Computed values

| crystal | space group | case | functional | work function φ [eV] |
|---|---|---|---|---|
| AlIn2N3(11-20) surface | P-3m1 | 9.4 Å film | r2SCAN meta-GGA | 4.67 |
| AsC2Hf4S(11-20) surface | P-6m2 | 8.4 Å film | r2SCAN meta-GGA | 3.65 |